At the mBJ level, Sr2ScS3F (I4mm, No. 107) shows a calculated E_gap of 2.68 eV.
At the HSEsol level, MgCd3Sn2O6 (P3m1) shows a calculated E_gap of 0.00 eV.
According to r2SCAN, Si7C (P3m1, No. 156) has a volume of 17.6 A^3/atom.
At the LDA level, Ti (Im-3m) (remark: doubtful: it includes the strain energy of another functional's geometry) shows an energy relative to hcp of 88.98 meV atom⁻¹.
According to optB88-vdW, W3MoSe8 (Pmm2) has a calculated direct band gap of 1.069 eV.
According to PET-MAD-S 1.6 (machine-learned potential), MgSnN2 (magnesium tin nitride) (R3m, No. 160) (+3% biaxial strain parallel to (11-20)) (remark: without LO-TO splitting) has a highest optical phonon frequency at Γ of 667 cm⁻¹.
At the PBEsol level, a sheet of MoTe2 shows an ionization potential (IP) of 4.93 eV.
According to PBE+D3(BJ), As2AlB3N6 (P3m1, No. 156) has an a of 2.670 Å, a unit cell dimension c of 21.12 Å, a density ρ of 3.735 g/cm^3, a nearest-neighbor distance averaged over all atoms of 1.717 Å, a smallest first-neighbour distance of arsenic of 1.864 Å and a first-shell As bond distance (max.) of 2.007 Å.